Calculations on Au10NbV in C2/m with PBEsol+SOC (remark: not the ground state) yield a maximum spin magnetic moment on a single atom of 2.232 Bohr magnetons and a largest magnitude of the atomic orbital moment μL of 0.096 Bohr magnetons.
With B1WC, we obtain for a neutral missing H atom in B3CsH3 in Fm-3m (28-atom cell) a calculated width of the largest electronic gap close to EF of 2.553 eV, a calculated electronic gap between occupied and empty levels of 2.553 eV, a net μ_spin per cell of 1 Bohr magnetons and a maximum spin magnetic moment on a single atom of 0.364 Bohr magnetons.
Calculations on the (100) surface of HfTaC2 in P4/nmm (4.8 Å film) with LDA yield an average DOS within approximately ±0.2 eV of the Fermi level of 0.481 states/eV per atom.
Calculations on a neutral In self-interstitial in In2RhY6 in P-62m (27-atom cell) with GGA-PBEsol yield an average DOS within approximately ±0.4 eV of the Fermi level of 1.107 states/eV per atom.